crystal	space group	system	theory	remark	result	measured
Ga<sub>2</sub>In<sub>2</sub>Se<sub>3</sub>Te	Pm	sheet, 2-layer slab	r2SCAN+D3(BJ)-ATM	doubtful	CBM depth below vacuum 4.41 eV	-
stannite Cu2ZnSiTe4	I-42m	As substituting for Zn, 1 in 4	TPSSh	doubtful	cell spin magnetic moment 0.000 μB; largest atomic spin magnetic moment 0.000 μB	-
BaRh2P2	I4/mmm	Ni substituting for Rh, 1 in 10	HSE06	-	substitution energy 1.03 eV	-
Cl<sub>4</sub>Zr	P2/c	-	r2SCAN+D3(BJ)	-	formation energy -2.14 eV per atom	formation enthalpy -230 kcal/mol (298 K)